Calculations on K2SO4 in P-3m1 with r2SCAN yield a net spin moment of 0.0 μB per atom.
With r2SCAN, we obtain for NiCuAl2 in Cmmm a net spin moment of 0.0 μB per atom.
Calculations on HfNiB2 in Pnma with r2SCAN yield a net spin moment of 0.0 μB per atom.
Calculations on Na2NiRhO6 in C2/c with r2SCAN+U yield a net spin moment of 0.0 μB per atom.
Calculations on Li2ZnSiSe4 in I-4 with HSEsol yield a net spin moment of 0.0 μB per atom.
With r2SCAN+D4, we obtain for N2S3Br2 in P2_1 a net spin moment of 0.0 μB per atom.
With r2SCAN, we obtain for RbLuHgF6 in P-6 a net spin moment of 0.0 μB per atom.
Calculations on Ti2VAl in Fm-3m with PBE yield a net spin moment of 0.3 μB per atom.
Calculations on Sm2MnO4 in I4/mmm with r2SCAN+U (remark: 4f moments left out) yield a net spin moment of 0.0 μB per atom.
With vdW-DF3-opt2, we obtain for Ag2SnBr6 in R-3 a net spin moment of 0.0 μB per atom.
With r2SCAN, we obtain for Li3CrH4O in Cm a net spin moment of 0.0 μB per atom.
Calculations on PbPdO2 in Imma with r2SCAN yield a net spin moment of 0.0 μB per atom.
With r2SCAN, we obtain for CaZrNi4 in F-43m a net spin moment of 0.0 μB per atom.
Calculations on Rb2HgMnCl6 in Fm-3m with r2SCAN+U yield a net spin moment of 0.0 μB per atom.
Calculations on rock salt BaTe with r2SCAN+rVV10 yield a net spin moment of 0.0 μB per atom.
Calculations on KB2H7 in Pbca with r2SCAN yield a net spin moment of 0.0 μB per atom.
With HSEsol, we obtain for Li5GaSe4 in I-42m a net spin moment of 0.0 μB per atom.
With r2SCAN+D4, we obtain for C2H3N2Br2 in P-1 a net spin moment of 0.0 μB per atom.
Calculations on Th6IrAl2 in I4/m with PBE yield a net spin moment of 0.0 μB per atom.
With r2SCAN+rVV10, we obtain for AgSc2S3Cl in P3m1 a net spin moment of 0.0 μB per atom.
Calculations on Ba3Zr2Os2O12 in Pn-3m with HSE06 yield a net spin moment of 0.0 μB per atom.
With HSE06, we obtain for Na5Sm2NbO8 in C2/m (remark: 4f moments left out) a net spin moment of 0.0 μB per atom.
Calculations on Ca2CoO2Br2 in P3m1 with r2SCAN+U+rVV10 yield a net spin moment of 0.0 μB per atom.
With r2SCAN, we obtain for ScTi2Co4Sn in I4/mmm (remark: the magnetic order is undecided) a net spin moment of 0.0 μB per atom.